4H-tin disulfide, temperature: 600 K | r²SCAN+rVV10 | median speed of the phonons responsible for heat conduction along the hardest heat-flow direction: 1.5 km/s | median τph (heat carriers, lowest-κ direction): 27 ps